In experiments on ZrSe2 (1T, P-3m1), the band gap is 1.1 eV. Calculations on rhombohedral ZrSe2 (zirconium(IV) selenide) [R-3m, No. 166] with r²SCAN+D4 yield a computed band-gap energy of 0.63 eV.
Calculations on tetragonal Si2BP [I-42d, No. 122] with DFT (r2SCAN) yield a bulk elastic modulus of 126 GPa.
With r²SCAN+rVV10, we obtain for the (10-10) surface of trigonal LiAlP2S6 [P-31c, No. 163] a surface energy per unit area of 0.44 J m⁻².
Calculations on cubic VCr2Ge [Fm-3m, No. 225] with DFT (r2SCAN) yield a mass per unit volume of 7.27 g/cm³, a cohesive energy of the solid of 4.06 eV/atom and an electronic DOS g(EF) of 0.107 per eV per atom.
Calculations on spinel cadmium aluminum oxide [Fd-3m, No. 227] (wavelength: 213, thickness: 1000, diameter: 30, bias: 2, gap: HSE06, bands: semilocal, hole mobility: 2) with a photodiode's simulation (drift-diffusion from r²SCAN and HSE06, with an input set by hand) (remark: with an input set by hand) yield a photodetector bandwidth of 27.25 GHz, a quantum efficiency η at λ = 213 nm of 100 %, a bandwidth-efficiency product of 27.25 GHz and a saturation current density J_sat of 3093.8 A/cm².
With r²SCAN, from the Fermi surface, we obtain for cubic Cu3Sb (copper(I) antimonide) [Fm-3m, No. 225] a mean intraband plasma frequency of 4.79 eV.
With r²SCAN+rVV10, we obtain for the (3 3 1) surface of orthorhombic W5Mo [Cmmm, No. 65] a vacuum work function of 4.35 eV.
Calculations on Ra2HgSn [Pmma] with DFT (r2SCAN) yield an atomic volume of 42.8 Å³/atom.